First-principles data

| Compound | Symmetry | System | Theory | Density of states within about 0.2 eV of the Fermi level [states/eV per atom] |
|---|---|---|---|---|
| Y$_{3}$Ir$_{2}$AgIn$_{3}$ | P-62m, #189 | - | EV93 | 0.638 |
| Sr$_{2}$RuS$_{4}$ | I4/mmm, #139 | pressurized to 4 GPa | SCAN+rVV10 | 0.592 |